Calculated properties

Formula	Space group	Functional	Result
Ca3Mg2Cu7	No. 166	r²SCAN	mean Bader charge on calcium atoms 1.31 e; mean Bader charge on magnesium atoms 1.39 e; mean Bader charge on copper atoms -0.96 e
Cs2SrCu2Cl6	No. 12	r²SCAN+rVV10	mean Bader charge on cesium atoms 0.88 e; mean Bader charge on strontium atoms 1.60 e; mean Bader charge on copper atoms 0.59 e; mean Bader charge on chlorine atoms -0.76 e
Zn3P2 (trizinc diphosphide)	No. 206	r²SCAN	mean Bader charge on zinc atoms 0.70 e; mean Bader charge on phosphorus atoms -1.05 e
PuFe2GeC	No. 63	r²SCAN	mean Bader charge on plutonium atoms 1.60 e; mean Bader charge on iron atoms 0.28 e; mean Bader charge on germanium atoms -0.71 e; mean Bader charge on carbon atoms -1.45 e
PtAu3Sn6	No. 14	r²SCAN	mean Bader charge on platinum atoms -1.15 e; mean Bader charge on gold atoms -0.84 e; mean Bader charge on tin atoms 0.61 e
Ce2Pt7Si4	Pnma	r²SCAN	mean Bader charge on cerium atoms 1.69 e; mean Bader charge on platinum atoms -1.12 e; mean Bader charge on silicon atoms 1.11 e
Zr3IBr7	P3m1	r²SCAN+rVV10	mean Bader charge on zirconium atoms 1.68 e; mean Bader charge on iodine atoms -0.54 e; mean Bader charge on bromine atoms -0.64 e
Ti4IrS8	No. 12	r²SCAN	mean Bader charge on titanium atoms 1.75 e; mean Bader charge on iridium atoms 0.54 e; mean Bader charge on sulfur atoms -0.94 e